Calculated properties

Q: What does HSEsol give for an O_N center (site 3 of 5) in Ga5AlN5As (Cm, monoclinic) (1/15 substitution)?
A: The density of electronic states g(E) within roughly 0.4 eV on either side of the Fermi level is 0.060 states/eV per atom.

Task: estimate the optPBE-vdW result for In substituting for Bi in La4Bi2AsN2 (C2/m) (1 in 6) (remark: doubtful: it includes the strain energy of another functional's geometry).
Answer: energy of substitution 0.51 eV